DFT results

Q: What does HSE12s give for a neutral vacant fluorine site in a sheet of YFBr2 (36-atom supercell)?
A: The calculated largest Eg near the Fermi energy is 3.704 eV, the calculated energy separation between the highest filled and lowest empty states is 1.337 eV, the total magnetic moment per cell is 1 μ_B and the maximum site-projected spin moment is 0.192 μ_B.

Task: estimate the r²SCAN+rVV10 result for the (010) Cs2Ge3Te5 surface (space group C2/m, monoclinic) (6.5 Å thick).
Answer: surface formation energy 0.3 J/m^2

Task: estimate the r2SCAN result for BaSrHfSe4 (space group Pm, monoclinic).
Answer: volume 32 Å³/atom

Q: What does PBEsol give for neutral zinc on the platinum site in PtZn7 (space group Fm-3m, cubic) (32-atom host supercell, Zn-rich regime)?
A: The formation energy is 0.4 eV.

Task: estimate the r2SCAN result for InAl3As4 (space group P3m1).
Answer: unit-cell parameter a 4.077 angstrom and c-axis lattice parameter 13.44 angstrom

Task: estimate the HSE06 result for B4PAsSb2 (space group R3m, rhombohedral).
Answer: volume 15 Å³/atom

Task: estimate the r²SCAN+SOC result for the (100) YRh2GaSi surface (space group P4/nmm, tetragonal) (8.1 Å thick) (remark: doubtful: it includes the strain energy of another functional's geometry).
Answer: surface formation energy 1.6 J/m^2

Task: estimate the HSE06 result for N substituting for C in Zr3V3C (space group Fd-3m) (1 in 4).
Answer: density of states N(E) averaged over approximately EF ± 0.4 eV 0.879 states/eV per atom

Task: estimate the r2SCAN result for Cs4Au4I3Br9 (space group Amm2).
Answer: volumetric mass density 5.463 g/cm³, mean nearest-neighbour distance 2.802 angstrom, unit-cell parameter a 11.58 angstrom, lattice constant b 11.29 angstrom, c-axis lattice parameter 11.26 angstrom and mean nearest-neighbour distance of Br 2.474 angstrom

Task: estimate the BEEF-vdW result for P substituting for Te in RuSeTe (space group P21/c) (1 in 8).
Answer: calculated largest Eg near the Fermi energy 0.381 eV and calculated energy separation between the highest filled and lowest empty states 0.000 eV

Task: estimate the HSE12s result for the (100) TaW4Mo4 surface (space group I4/mmm, tetragonal) (4.7 Å thick).
Answer: WF 3.8 eV

Q: What does PBEsol give for the (010) Pb4SnSe4Te surface (space group Cm, monoclinic) (8.7 Å thick)?
A: The E_vac − E_VBM is 4.6 eV.

Q: What does PBEsol give for the (101) La2Ta2O5Se2 surface (space group I4/mmm, tetragonal) (8.0 Å thick)?
A: The density of states N(E) averaged over approximately EF ± 0.2 eV is 0.407 states/eV per atom.

Q: What does PET-OMAD-S (machine-learned potential) give for ordered MgSb1.5As0.5 (space group Cm, monoclinic)?
A: The Voigt–Reuss–Hill shear modulus is 20.74 GPa, the Hill-averaged Young's modulus is 53.82 GPa, the largest normal-mode wavenumber at the simulation cell's Brillouin-zone center is 283.1 cm^-1, the MgSb2–MgAs2 mixing energy (Cmce endmembers as reference) is 8.633 meV atom⁻¹, the Poisson's ratio (Hill) is 0.297 and the longitudinal sound velocity vl (polycrystalline) is 3.732 km/s.

Task: estimate the HSE06 result for Na3Sr3As2Sb (space group P-62m, hexagonal).
Answer: volume 29 Å³/atom

Q: What does HSE06+D3 give for PtSSe (space group Pm)?
A: The calculated smallest valence-to-conduction band gap at the same k-point is 1.169 eV.

Task: estimate the BEEF-vdW result for a neutral vacant molybdenum site in ordered Mg0.5Zn0.5MoN2 (space group P-3m1, trigonal) (32-atom supercell) (remark: doubtful: the moment doesn't fit the electron count, so bands are partly filled on this k-mesh).
Answer: calculated energy separation between the highest filled and lowest empty states 0.000 eV

Task: estimate the PBE0 result for N substituting for O (site 5 of 5) in CaH2ZnSiO5 (space group Cc) (1 in 20) (remark: doubtful).
Answer: calculated largest Eg near the Fermi energy 3.446 eV

Task: estimate the PBEsol result for Hf3ZnO (space group Cmcm, orthorhombic).
Answer: density of states N(E) averaged over approximately EF ± 0.4 eV 0.608 states/eV per atom

Task: estimate the HSE06 result for the (10-10) surface of Ca6PdBi2 (space group P-62m) (21.7 Å film).
Answer: WF 2.9 eV

Task: estimate the HSE06+D3(BJ) result for Th2S2SeH2 (space group R-3m) (remark: doubtful).
Answer: mh* (harmonic average over directions) 1.045 mₑ

Q: What does r2SCAN give for ordered Hf0.75Zr0.25InN2 (space group I4mm, tetragonal)?
A: The enthalpy of formation is -0.8 eV per atom.

Task: estimate the HSE06 result for Ga substituting for In in InSeS (space group P21/c) (1 in 8).
Answer: calculated largest Eg near the Fermi energy 2.173 eV and calculated energy separation between the highest filled and lowest empty states 2.173 eV

Task: estimate the HSE06 result for the (11-20) surface of In2Ga2STe3 (space group R3m) (8.3 Å film) (remark: doubtful: it includes the strain energy of another functional's geometry).
Answer: surface formation energy 0.1 J/m^2

Q: What does r2SCAN give for the (001) surface of Sc2InGa2N5 (space group C2/m) (9.9 Å film)?
A: The conduction band minimum below the vacuum level is 4.6 eV.

Task: estimate the r²SCAN+D3(BJ) result for a free-standing 2D crystal of TiSnPtS6 (space group R3, rhombohedral) (3-layer slab) (remark: doubtful: the cells may differ in a second way, such as a distortion that only some of them made, so their differences needn't come from the stated change).
Answer: E_vac − E_VBM 6.7 eV

Task: estimate the MACE-MPA-0 (machine-learned potential) result for titanium incorporated on the antimony sublattice in LiTl2SbCl6 (space group C2/m, monoclinic) (substitution level 1/4).
Answer: substitutional energy -3.1 eV

Task: estimate the PBEsol result for a neutral vacant silver site (12-fold site) in MgAg5Zn (space group P4/mmm, tetragonal) (28-atom supercell).
Answer: density of states N(E) averaged over approximately EF ± 0.4 eV 0.319 states/eV per atom

Q: What does HSE06+D3(BJ) give for scandium incorporated on the hafnium sublattice (10-fold site) in Hf3Te2 (space group I4/mmm, tetragonal) (substitution level 1/15)?
A: The substitutional energy is 0.1 eV.

Q: What does r2SCAN give for the (11-20) surface of MgSc2Se (space group R-3m) (9.0 Å film)?
A: The surface formation energy is 1.0 J/m^2.

Q: What does HSE06 give for a neutral tellurium self-interstitial in BaSn2Te3 (space group Pmc21, orthorhombic) (pure-element reservoirs, 24-atom supercell) (remark: doubtful: it includes the strain energy of another functional's geometry)?
A: The formation energy is 0.9 eV.

Task: estimate the PBEsol+DMFT result for vanadium incorporated on the titanium sublattice in wurtzite-derived ZnTiN2 (substitution level 1/8).
Answer: maximum long-time d-shell magnetic moment in the paramagnetic phase 0.935 μ_B and largest equal-time local magnetic moment of any d shell 1.675 μ_B